DFT results

compound, symmetry, system, method, remark, result
CsCaMnCl6, No. 5, "point defect Cl_i⁰, calculated in a cell of 27 atoms", AM05, -, theoretical largest spacing between adjacent energy levels near the Fermi level 0.733 eV; theoretical HOMO-LUMO gap 0.195 eV
MgIn2SiO6, No. 87, -, RPA@r2SCAN, -, formation energy -2.22 eV/atom
MoRu2Al, P4/mmm, "(110) surface, 8.4 Å film", r²SCAN, -, average nearest-neighbor distance 2.557 Å; geometric slab thickness excluding atomic radii 6.684 Å; minimum distance between any two atoms 2.513 Å
MnAsSe, -, "(001) film, thickness: approx. 8 Å, indexing: ordered cell, substitution: Bi for outermost As", PBEsol, -, density of states within about 0.2 eV of the Fermi energy 0.396 states/eV per atom; degree of spin polarisation around E_F 8.57 %; largest local magnetic moment (spin contribution) 3.025 Bohr magnetons
Pd3Se2, No. 63, -, r²SCAN, -, density of states within about 0.2 eV of the Fermi energy 0.592 states/eV per atom
niobium gallium carbide MAX phase, No. 194, "point defect Sn_Ga, 1/8 substitution", r²SCAN, -, cell parameter a 3.148 Å; c 13.63 Å; average distance from the dopant site to its 12 nearest neighbors 3.017 Å; per-atom volume change ΔV/V_0 1.175 %
Y4O2IBr3, No. 8, -, r2SCAN+D3(BJ), -, density 4.726 g/cm3; average nearest-neighbor distance 2.509 Å; cell parameter a 20.36 Å; b-axis lattice constant 3.920 Å; c 6.687 Å; conventional unit cell angle β 96.64 deg
ZnN6, C2, "Mg substituting for Zn, 1 in 6", r²SCAN, -, theoretical largest spacing between adjacent energy levels near the Fermi level 3.791 eV; theoretical HOMO-LUMO gap 3.791 eV
Zr2PS2, No. 166, "point defect C_S, 1/14 substitution", SOGGA11, -, density of states within about 0.4 eV of the Fermi energy 0.276 states/eV per atom
SrCaIn2Al2TeSe7, P1, -, PET-MAD-S 1.6+D3(BJ) (machine-learned potential), -, formation energy -1.26 eV/atom
Ti4Nb4Mo4Co3Cu, No. 215, -, r²SCAN, doubtful: it includes the strain energy of another functional's geometry, formation energy referenced to the F-43m phases of TiNbMoCo and TiNbMoCu 12.85 meV atom⁻¹
BaIrPtS6, No. 149, -, PBEsol, -, theoretical band gap 0.00 eV
GdCu2In, No. 225, -, OFR2, doubtful: it includes the strain energy of another functional's geometry, formation energy -0.31 eV/atom
SrRhAs, P213, "(001) surface, 13.0 Å film", HSE06, -, vacuum work function 3.40 eV
WCr2, -, "(001) film, approximately 13 Å thick", PBEsol+DMFT, -, long-time d-shell moment in the paramagnet (maximum over sites) 1.807 Bohr magnetons; instantaneous d-shell moment (maximum over sites) 2.693 Bohr magnetons; quasiparticle mass renormalisation 2.516
W2Cr2CN3, No. 187, -, PBEsol, -, C33 841.3 GPa; C44 180.4 GPa; VRH Poisson's ratio 0.248